The neutral point defect Cr(P) (9-fold site) in magnesium chromium phosphide MgCr₆P₄ [P6̄m2, #187] (33-atom supercell, referenced to the pure elements) was studied in DFT-PBEsol, where its formation energy equals 3.31 eV.